DFT results

| crystal | theory | remark | E_m(Mn_i) along [1-30], interstitial or interstitialcy [eV] |
|---|---|---|---|
| intergranular diffusion of Mn along the Σ5 (310)[001] symmetrical tilt boundary in fcc Ir | RPBE | the same calculation in r2SCAN missed its lab check | 1.18 |